Task: estimate the rev-vdW-DF2//r²SCAN+rVV10 result for HfI4 adsorbed on hydroxylated α-quartz SiO2(0001) with 9.7 geminal OH groups per nm² (coverage 0.70 per nm², intact) (remark: the same calculation in r2SCAN+rVV10 missed its lab check).
Answer: energy of adsorption, negative when adsorption is favorable -0.67 eV

Q: What does r²SCAN-D4//PBE0-D3(BJ) give for the gas-phase reaction NbCl5 + H2 → NbHCl4 + HCl (remark: not checked against measurements)?
A: The ΔH_rxn at 298 K is 108.2 kJ/mol.

Task: estimate the PW6B95-D3(BJ)//ωB97X-D3(BJ) result for the product complex (PC) for the ligand exchange MoO2F2(g) + Al(CH3)2Cl(g) → MoO2ClF(g) + Al(CH3)2F(g) (singlet) (remark: not checked against measurements).
Answer: ΔH(298 K) relative to separated reactants -119.4 kJ/mol

Task: estimate the r²SCAN+rVV10 result for the reaction N-AlMe(OiPr)* + N → N-AlMe(OCMe2)* + NH (hydrogen abstraction by a radical; following N-H* + AlMe2(OiPr) → N-AlMe(OiPr)* + CH4; the grafted Al is bonded to one N and one NH2 of the surface) on NH2/H-terminated AlN(10-10) (one NH2 per surface Al, one H per surface N) (0.93 nm² cell).
Answer: TS bond length of the new N-H bond 1.26 Å, TS bond length of the scissile C-H bond 1.40 Å and lower limit of the transition-state imaginary vibrational frequency 1346 1/cm